DFT results

Crystal; Space group; Theory; Result
SmSb2O4Cl; P4/mmm, No. 123; SevenNet-l3i5 (machine-learned potential); "VRH shear modulus G 32.48 GPa; Young's modulus E in the Hill approximation 84.64 GPa; elastic stiffness coefficient c11 165.4 GPa; elastic stiffness coefficient c12 84.40 GPa; elastic stiffness coefficient c13 29.17 GPa; elastic stiffness coefficient c33 86.67 GPa"
InGaAl4As4P2; Cm, No. 8; HSE06; "theoretical direct gap Eg,dir 2.055 eV; median optical transition energy 5.244 eV"